Computed values

formula, symmetry, system, method, remark, surface energy [J m-2]
(0 0 1)-oriented Ti₂CrCN₂ surface, Immm, 13.3 Å thick film, HISS, doubtful: it includes the strain energy of another functional's geometry, 3.11
(1 0 0)-oriented LaIr₂B₂C surface, I4/mmm, 5.8 Å thick film, r²SCAN+SOC, -, 2.19